DFT results

1. H-covered InN(0001), reaction Ga(C2H5)3(g) + H* → Ga(C2H5)2* + C2H6(g) (exchange with a surface group; the molecule's C atom bonds to the surface group's H atom, and the rest of the molecule stays on the surface) at a surface In atom, H on three top atoms in four, 1.30 nm² cell: HSE06-D3(BJ)//r²SCAN+rVV10 (remark: not checked against measurements) activation energy from the adsorbed state 1.22 eV, transition-state energy relative to the separated reactants -0.23 eV, energy barrier of the reverse surface reaction, from adsorbed products 1.99 eV, energetic span δE, max(Ej − Ei) with state j after state i, desorption included 1.22 eV
2. cubic TaN (Fm-3m), free-standing 1.76 nm thick (100) film, 8-layer slab at 300 K, current in the [001] direction: PBEsol on rescaled r²SCAN geometries (remark: not checked against measurements) width-normalized ballistic conductance at ΔEF = -0.2 eV 22.0 G₀/nm, width-normalized ballistic conductance at ΔEF = -0.1 eV 22.3 G₀/nm, width-normalized ballistic conductance at ΔEF = +0.1 eV 23.1 G₀/nm, width-normalized ballistic conductance at ΔEF = +0.2 eV 22.7 G₀/nm
3. gaseous Ru(CH3C(O)CHC(CH2)O)(acac)2, acac: acetylacetonate: ωB97M-V//ωB97X-D3(BJ) spin multiplicity M of the ground electronic state 3
4. aqueous cleavage of the Si-H bond of SiH-H on an edge of a ten-atom cage cut from silicon and capped with H, as on a (100) face (a cluster model of silicon) by HF with H3O⁺, explicit solvation by 3 extra waters, 1 molar etchant in preassociated form, direct channel, not via an adduct: ωB97M-V/C-PCM//B3LYP-D4 (remark: this method missed its lab check) Gibbs free energy of association of the separated reactants into the reactant complex at 25 °C 42.8 kJ mol⁻¹, free energy barrier measured from the isolated reactants at 25 °C for forming Si–F and breaking Si–H with 3 H transfers 114.2 kJ mol⁻¹, ΔGPC relative to isolated reactants (T = 25 °C) -37.2 kJ mol⁻¹
5. AlN, complex formed by a boron-for-aluminum substitution and interstitial hydrogen (B(Al)–H(i)), net magnetization 1 μB (q = 0), 0 μB (q = -1), metastable geometry for q = 0: HSE06 hybrid DFT (remark: one charge is never the lowest (negative U); from an extrapolated curve; such barriers missed their lab check, and real ones can be far lower) classical hole trapping barrier from configuration-coordinate potential energy curves, defect charge -1 before capture 0.37 eV
6. amorphous indium gallium oxide with an atomic In:Ga ratio of 1:5, O atom (bonded to 3 Ga; 2.96 Å from the defect) at an O vacancy (charge 0; the missing O was bonded to 1 In and 2 Ga; nearest metals Ga at 1.3 Å, Ga at 1.4 Å, In at 2.6 Å, Ga at 3.3 Å and In at 3.7 Å): HSE06 on r²SCAN geometries (remark: such values missed their lab check; a learned potential made the glass) electric quadrupole coupling constant C_Q of the O-17 nucleus 5.80 MHz
7. amorphous mixed oxide of indium, gallium and zinc in the atomic proportions 5:1:3, hydroxyl's O at interstitial H (charge -1; with two electrons trapped on metals): HSE06 on r²SCAN geometries (remark: such values missed their lab check; a learned potential made the glass; most sites may ionize in a larger cell; some sites aren't minima in HSE06; most sites include a lasting rearrangement of the glass; most sites are probably less stable than at charge +1) mean magnitude of the ¹⁷O quadrupolar coupling constant C_Q over 26 sites 4.81 MHz, minimum absolute nuclear quadrupole coupling constant C_Q of oxygen-17 among 26 sites 1.78 MHz, 26-site maximum of the magnitude of C_Q = eQV_zz/h for O-17 7.15 MHz, 1σ width of the distribution of oxygen-17 quadrupolar coupling (C_Q) magnitudes over 26 sites 1.20 MHz, 10-site mean of the magnitude of C_Q = eQV_zz/h for O-17 bound to 2 In and 1 Zn 4.57 MHz, ¹⁷O NQCC magnitude abs(C_Q), averaged over the 4 sites where it is bonded to 3 In 4.57 MHz
8. single Ag impurity in porous organosilicate glass (SiCOH) with methyl groups numbering two-thirds of the Si atoms, q = +2, ensemble mean over amorphous models, lowest-energy site in each: r2SCAN meta-GGA (remark: the glass is a bond-switching model) net Bader charge of Ag 0.78 e, spin moment of the whole cell (N↑ − N↓) 1 μB